Computed values

KNaBeF4 (P21/m) by r²SCAN => splitting of the top two valence bands 0.01 eV
Ag2Pb3Br8 (C2/m) by r2SCAN+rVV10 => splitting of the top two valence bands 0.04 eV
C12H14O5S (P-1) by r2SCAN+rVV10 => splitting of the top two valence bands 0.01 eV
Hf2ON2 (P1) by r²SCAN => splitting of the top two valence bands 0.05 eV
CuNb3O8 (P21/c) by r²SCAN => splitting of the top two valence bands 0.00 eV
(H3O)SbF6 (I213) by r2SCAN+rVV10 => splitting of the top two valence bands 0.03 eV
CaCd4F10 (I4/mmm) by r²SCAN => splitting of the top two valence bands 0.03 eV
SrPdTe (I41md) by r2SCAN+rVV10 => splitting of the top two valence bands 1.09 eV